DFT results

[r2SCAN meta-GGA] boron phosphide (F-43m), under uniaxial tension along [100], all other stress components relaxed: lateral strain ε_lat normal to the plane containing the load axis and [010] at 1% longitudinal tensile strain = -0.2 %, lateral strain ε_lat normal to the plane containing the load axis and [010] at 2.5% longitudinal tensile strain = -0.4 %, lateral strain ε_lat normal to the plane containing the load axis and [010] at 5% longitudinal tensile strain = -0.7 %, lateral strain ε_lat normal to the plane containing the load axis and [010] at 7.5% longitudinal tensile strain = -0.9 %, lateral strain ε_lat normal to the plane containing the load axis and [010] at 10% longitudinal tensile strain = -1.1 %, lateral strain ε_lat normal to the plane containing the load axis and [010] at 12.5% longitudinal tensile strain = -1.2 %
[PBEsol on HSE06 geometries] wurtzite aluminum nitride (P6_3mc), Zr–Hf complex (Zr_Al–Hf_Al), charge 0, spin 1, about Cs symmetry, nucleus: Al with 4 N at 1.85 to 1.89 Å, 3.23 Å from the atom with the most spin, mean of 2 alike (remark: the ground state is unsure): ²⁷Al CQ = 2.41 MHz, atomic spin population (Voronoi partitioning) = 0.010 electrons